Simulation summary

Compound	System	Method	Remark	Result
Rh(acac)(CO) adsorbed on the Rh(111) surface	acac: acetylacetonate	r2SCAN+rVV10//rev-vdW-DF2	the same calculation in rev-vdW-DF2 missed its lab check; the slab's lower magnetic state isn't used	formation energy (against Rh(s), CH4(g), H2O(g) and H2(g)) 6.16 eV
silicon vacancy (V_Si) in the vicinity of the Si(001)-Si₄O₅N₂ interface	0.6 Å into the Si from interface 2, at a site bonded to 2 O + 2 Si, Fermi level at the VBM of Si, against Si	DFT-HSE06	one site in one model; includes a wider rearrangement of the stack; the carrier is trapped on other atoms nearby; a charge may be bound only by the small cell; not checked against measurements	formation energy (charge +1) 3.53 eV
CCHCHCHCC adsorbed on the TiSi₂ (131) facet terminated by silicon and titanium (C54 structure, a axis shortest, c axis longest)	-	rev-vdW-DF2	this method missed its lab check	formation energy (against CH4(g) and H2(g)) 6.49 eV
CH2CHCH adsorbed on Al-terminated RuAl(100)	-	r2SCAN+rVV10//rev-vdW-DF2	the same calculation in rev-vdW-DF2 missed its lab check	formation energy (against CH4(g) and H2(g)) 3.48 eV